Computed values

[PBEsol on HSE06 geometries] orthorhombic Hf0.5Zr0.5O2(100) film on an amorphous SiO2 substrate, O vacancy with added 2 F (charge +2; 0.3 Å into the orthorhombic Hf0.5Zr0.5O2 from the interface; nearest its centre are F at 1.3 Å, Hf at 1.3 Å and O at 1.7 Å) in a stack (remark: atoms' shifts narrowly missed their lab check; one small model of the interface; the alloy is an ordered stand-in; the defect has rebonded away from its first site): defect-induced initial-state ΔEB(Hf 4f) for one atom at a distance of 1.3 Å from the defect center = 1.34 eV, defect-induced initial-state ΔEB(O 1s) for one atom at a distance of 1.7 Å from the defect center = 0.59 eV, defect-induced initial-state ΔEB(O 1s) for one atom at a distance of 2.2 Å from the defect center = 3.06 eV, defect-induced initial-state ΔEB(O 1s) for one atom at a distance of 2.5 Å from the defect center = 2.97 eV, defect-induced initial-state ΔEB(Si 2p) for one atom at a distance of 2.6 Å from the defect center = 1.33 eV, defect-induced initial-state ΔEB(O 1s) for one atom at a distance of 2.7 Å from the defect center = 0.64 eV